DFT results

1. TaF5 adsorbed on Cl-terminated Si(100)-(2×1) with one Cl per dimer atom, coverage 0.85 per nm², reacted: TaF5Cl (with Cl from the surface, on Si): RPBE-D3//r2SCAN+rVV10 (remark: not checked against measurements; counts from the monomer, though the vapour can be largely dimers; other products may be lower) reactive adsorption energy relative to the gas-phase molecule (negative = exothermic) -0.04 eV